Calculated properties

compound  case  method  remark  result
amorphous HfO2 with 6.7 OH per nm²  reaction CoCp(CO)2 → Co(C5H5)(CO)* + CO (CoCp(CO)2 = dicarbonyl(cyclopentadienyl)cobalt), 1.19 nm² cell, gas at 10 Pa  transition-state theory on r2SCAN+rVV10  this method missed its lab check on sticking probabilities; a higher saddle may lie on the way; one patch of a glass that a learned potential made; other bonds change too; the saddle may be that of another motion  Arrhenius activation energy at 250 °C, relative to the adsorbed state 1.55 eV; log10 of the frequency factor for reaction of the adsorbed molecule in s⁻¹ at 250 °C 13.1; log10 of the rate constant from the adsorbed state in s⁻¹ at 250 °C -1.8; log10 of the rate constant of the reverse reaction in s⁻¹ at 250 °C 8.3; log10 of the reaction probability per surface collision at 250 °C -10.9
clean Cu(111)  reaction Cu(dmap)2 → Cu(dmap)* + dmap* (Cu(dmap)2 = bis(1-dimethylamino-2-propoxo)copper), 1.48 nm² periodic slab, gas held at 10 Pa  transition-state theory on optB88-vdW//r2SCAN+rVV10  r2SCAN+rVV10 missed its lab check on sticking probabilities; a higher saddle may lie on the way; a lower, reacted state exists  Arrhenius activation energy at 250 °C, relative to the adsorbed state 0.56 eV; log10 of the rate constant from the adsorbed state in s⁻¹ at 250 °C 7.5; log10 of the rate constant of the reverse reaction in s⁻¹ at 250 °C 5.1; log10 of the site-normalised forward rate (s⁻¹) at 250 °C, reverse step neglected 4.1
clean W(110)  reaction Ru(tmm)(CO)3 → C7H5O3Ru* + H* (by C-H scission; Ru(tmm)(CO)3 = tricarbonyl(trimethylenemethane)ruthenium) at a full inhibitor layer of butanethiol (bound by BuSH → C4H9S* + ½ H2; 6.1 per nm²), less one molecule per cell,, 1.48 nm² periodic slab, gas held at 10 Pa  transition-state theory on optB88-vdW//r2SCAN+rVV10  not checked against measurements; the reference layer relaxed to a lower form; with estimated vibrations  Arrhenius activation energy at 250 °C, relative to the adsorbed state 1.71 eV; log10 of the rate constant from the adsorbed state in s⁻¹ at 250 °C -6.2; log10 of the rate constant of the reverse reaction in s⁻¹ at 250 °C 2.6; log10 of the reaction probability per surface collision at 250 °C -17.7
product state of O-H* + MoCp2H2 → O-MoH(C$_{5}$H$_{5}$)$_{2}$* + H$_{2}$ on a-SiO$_{2}$ at 4.1 OH nm⁻²  reaction MoH(C5H5)2* + H2 → MoH2(C5H5)2* + H* (with that H on an atom that held the fragment, and then MoC10H12 leaves to the gas), 1.45 nm² periodic slab, gas held at 10 Pa  transition-state theory on r2SCAN+rVV10  not checked against measurements; an approximate top, which may be no true saddle; one patch of a glass that a learned potential made; the precursor's own reaction is doubtful; the slab has a lower form  Arrhenius activation energy at 250 °C, relative to the adsorbed state 1.22 eV; log10 of the frequency factor for reaction of the adsorbed molecule in s⁻¹ at 250 °C 11.6; log10 of the rate constant from the adsorbed state in s⁻¹ at 250 °C -0.1; log10 of the rate constant of the reverse reaction in s⁻¹ at 250 °C 1.2; log10 of the reaction probability per surface collision at 250 °C -12.8
clean TiN(100) surface  reaction [I]* + Ru(EtCp)2 → EtCp* + [I]Ru(EtCp)* (Ru(EtCp)2 = bis(ethylcyclopentadienyl)ruthenium) at a full inhibitor layer of iodoethane (bound by EtI → C2H5* + I*; 1.7 per nm²), less one molecule per cell,, 1.78 nm² periodic slab, gas held at 10 Pa  transition-state theory on r2SCAN+rVV10  not checked against measurements; with estimated vibrations  Arrhenius activation energy at 250 °C, relative to the adsorbed state 1.89 eV; log10 of the frequency factor for reaction of the adsorbed molecule in s⁻¹ at 250 °C 13.5; log10 of the rate constant from the adsorbed state in s⁻¹ at 250 °C -4.7; log10 of the rate constant of the reverse reaction in s⁻¹ at 250 °C 5.7; log10 of the site-normalised forward rate (s⁻¹) at 250 °C, reverse step neglected -5.2
bare Ru(0001)  reaction Si(OH)(OtBu)3 → C12H27O4Si* + H* (by O-H scission; Si(OH)(OtBu)3 = tris(tert-butoxy)(hydroxy)silane) at a full inhibitor layer of butanethiol (bound by BuSH → C4H9S* + ½ H2; 5.7 per nm²), 1.57 nm² cell, gas at 10 Pa  transition-state theory on rev-vdW-DF2//r2SCAN+rVV10  not checked against measurements; a surface atom is drawn up, over an unknown barrier; from a constrained structure, not a true saddle; with estimated vibrations  Arrhenius activation energy at 250 °C, relative to the adsorbed state 7.42 eV; log10 of the rate constant from the adsorbed state in s⁻¹ at 250 °C -58.0; log10 of the reaction probability per surface collision at 250 °C -72.6